DFT results

| formula | space group | system | functional | remark | result | experiment |
|---|---|---|---|---|---|---|
| Cu<sub>2</sub>Co(001) surface | I4/mmm, No. 139 | 11.0 Å film | DFT (PBEsol) | - | net spin moment 0.55 μB per atom | - |
| ZrTi<sub>2</sub>Se<sub>4</sub>Te<sub>2</sub> | C2/m, No. 12 | - | rev-vdW-DF2 | - | ΔE<sub>f</sub> -1.09 eV atom⁻¹ | - |
| AlGa<sub>2</sub>P<sub>2</sub>As(11-20) surface | P3m1, No. 156 | 9.8 Å film | PBE0@PBE | - | calculated smallest direct gap 2.477 eV | - |
| TaMoS<sub>4</sub> | P-6m2, No. 187 | arsenic atom occupying a sulfur lattice site (As<sub>S</sub>) (next to 3 Ta), 1 in 16 | PBE+D3(BJ) | - | density of states within about 0.4 eV of the Fermi energy 0.367 states/eV per atom | - |
| NbTa<sub>2</sub>Si<sub>6</sub> | C222, No. 21 | neutral tantalum-on-niobium antisite (Ta<sub>Nb</sub>), 36-atom cell, from the pure elements | WC | doubtful: it includes the strain energy of another functional's geometry | formation energy E<sub>f</sub> 0.24 eV | - |
| β-Si3N4 | P63/m | (0001) surface, 7.3 Å film | DFT (r2SCAN) | - | electron affinity χ 3.64 eV | Si3N4 (amorphous): electron affinity 2.1 eV |
| CuPtCo<sub>2</sub> | Pmmm, No. 47 | - | EAM (force field) | - | bulk modulus K 176 GPa | - |
| Zn<sub>2</sub>MgTe<sub>3</sub> | P3m1, No. 156 | - | DFT (r2SCAN) | - | unit cell dimension a 4.394 Å; lattice constant c 10.84 Å; D<sub>calc</sub> 4.929 g/cm^3; nearest-neighbor distance averaged over all atoms 2.669 Å; shortest interatomic distance 2.644 Å | - |
| InI(001) surface | Cmcm, No. 63 | 9.4 Å film | BLYP | - | ionization potential (IP) 4.93 eV | - |
| BiSb3Se6 | - | Cd substituting for Sb (site 1 of 3) in a sheet, 1 in 6 | DFT (r2SCAN) | doubtful | substitutional energy -0.34 eV | - |
| Heusler SnNi<sub>2</sub>Mn(110) surface | - | 8.4 Å film | DFT (r2SCAN) | doubtful: it includes the strain energy of another functional's geometry | surface energy 1.28 J m-2 | - |
| CdSnSeTe | R3m, No. 160 | antimony atom occupying a tin lattice site (Sb<sub>Sn</sub>), 1 in 7 | r2SCAN+SOC | doubtful: it includes the strain energy of another functional's geometry | substitutional energy 0.68 eV | - |